Task: estimate the DFT (LDA) result for a $\mathrm{Ga_{Al}}$ center (site 2 of 3) in triclinic Al$_{3}$As$_{6}$B$_{2}$In (space group P1) (1-in-6 replacement).
Answer: calculated gap between filled and empty levels 0.019 eV